DFT results

LDA predicts that the gold copper iodide AuCu$_5$I$_6$ in P3m1, #156 has a CBM effective mass of 0.12 m_0. MACE-MPA-0 (machine-learned potential) predicts that the lanthanum scandium aluminum oxide La$_2$ScAlO$_6$ in I4/m, #87 (-0.8% biaxial strain in the (001) plane) has an average volume per atom of 12 Å3/atom. GW (G0W0 from LDA) predicts that CdZrCSe in P3m1, #156 has a computed minimum direct energy gap of 1.643 eV. MACE-MPA-0+D3(BJ) (machine-learned potential) gives InAl3O6 in Cm an average volume per atom of 11 Å3/atom.